DFT results

With DFT-r2SCAN, we obtain for Al [Fm-3m, no. 225] ((111)[11-2] shear superimposed on a constant hydrostatic tensile stress of 2 GPa, other stress components relaxed, stress and strain relative to the hydrostatic state) (remark: past the first instability in r2SCAN) a d(Al–Al) (most elongated Al–Al bond, shear strain γ = 17.5%) of 3.133 Å, a d(Al–Al) (most elongated Al–Al bond, shear strain γ = 19.2%) of 3.165 Å, a d(Al–Al) (most elongated Al–Al bond, shear strain γ = 21%) of 3.202 Å and a d(Al–Al) (most elongated Al–Al bond, shear strain γ = 24.5%) of 3.270 Å.